According to an optimally tuned hybrid (PBE-based, with a spin-orbit correction), cubic BaSnO3 has a theoretical Eg^dir − Eg (optimally tuned hybrid) of 0.38 eV.
At the an optimally tuned hybrid (PBE-based, with a spin-orbit correction) level, K2PbCr2O8 [R-3m, #166] shows a theoretical Eg^dir − Eg (optimally tuned hybrid) of 0.06 eV.
According to an optimally tuned hybrid (PBE-based, with a spin-orbit correction), KCdP [P-6m2, #187] has a theoretical Eg^dir − Eg (optimally tuned hybrid) of 0.12 eV.
At the an optimally tuned hybrid (PBE-based, with a spin-orbit correction) level, TlMgVO4 [R3] shows a theoretical Eg^dir − Eg (optimally tuned hybrid) of 0.40 eV.
At the an optimally tuned hybrid (PBE-based, with a spin-orbit correction) level, Ca2GeSiN4 [I-4, #82] shows a theoretical Eg^dir − Eg (optimally tuned hybrid) of 0.00 eV.
At the an optimally tuned hybrid (PBE-based, with a spin-orbit correction) level, LaBN2 [R-3c, #167] shows a theoretical Eg^dir − Eg (optimally tuned hybrid) of 0.00 eV.
At the an optimally tuned hybrid (PBE-based, with a spin-orbit correction) level, Rb2CuInI6 [P1, #1] shows a theoretical Eg^dir − Eg (optimally tuned hybrid) of 0.08 eV.
According to an optimally tuned hybrid (PBE-based, with a spin-orbit correction), BaMgAsF [P4/nmm] has a theoretical Eg^dir − Eg (optimally tuned hybrid) of 0.00 eV.
According to an optimally tuned hybrid (PBE-based, with a spin-orbit correction), LuOCl [R-3m, #166] has a theoretical Eg^dir − Eg (optimally tuned hybrid) of 0.25 eV.